Calculations on HfZr2Ru3 in No. 164 with r2SCAN yield an E_form of -0.8 eV/atom.
Calculations on Sr2Pt4Ga3Ge in No. 115 with r2SCAN yield a V/N of 20 Å^3/atom.
With r2SCAN, we obtain for Ir4Al in No. 87 an electric field gradient (EFG) Vzz at aluminum nuclei of 0.37 ×10²¹ V/m², an EFG asymmetry (Al) of 0.00, a magnitude of CQ(Al) of 1.32 MHz and an Al NQR frequency ν_NQR (highest line) of 0.397 MHz.
Calculations on FePd2Pt2 in I4/mmm with r2SCAN yield an E_form of -0.2 eV/atom.
Calculations on Tl2LaAcSe4 in P2/m with HSE06 yield a calculated lowest direct bandgap of 2.42 eV, a calculated band gap including spin-orbit coupling of 2.15 eV and a calculated Eg^dir (with SOC) of 2.34 eV.
Calculations on K2ZrRe2N6 in C2/m with HSE06 yield a calculated lowest direct bandgap of 2.07 eV, a calculated band gap including spin-orbit coupling of 1.40 eV and a calculated Eg^dir (with SOC) of 2.04 eV.
With r2SCAN, we obtain for BaZn3ScGaO7 in No. 186 a volumetric mass density of 5.54 g/cm3.
Calculations on Ac5Np2O12 in No. 1 with r²SCAN+U yield an average Bader volume of Ac of 23.1 Å³, an average Bader volume of Np of 15.7 Å³ and an average Bader volume of O of 16.9 Å³.
With r2SCAN, we obtain for Ta4Nb5Rh in No. 123 a reflectance at a wavelength of 450 nm of 49 %, a reflectance at a wavelength of 550 nm of 60 %, a reflectance at a wavelength of 633 nm of 67 % and a reflectance at a wavelength of 650 nm of 68 %.
With r²SCAN+U+rVV10, we obtain for TlCrSnBr6 in No. 149 a closest Cr–Br contact distance of 2.53 Å, a closest Sn–Br contact distance of 2.96 Å and a closest Tl–Br contact distance of 3.24 Å.
Calculations on VFe14Ga in No. 65 with r2SCAN yield an electric field gradient (EFG) Vzz at vanadium nuclei of 2.97 ×10²¹ V/m², an EFG asymmetry (V) of 0.47, a magnitude of CQ(V) of 3.74 MHz, a V NQR frequency ν_NQR (highest line) of 0.783 MHz, an electric field gradient (EFG) Vzz at gallium nuclei of 0.91 ×10²¹ V/m² and an EFG asymmetry (Ga) of 0.84.
With r2SCAN, we obtain for CaLaIn in P63/mmc a V/N of 32 Å^3/atom.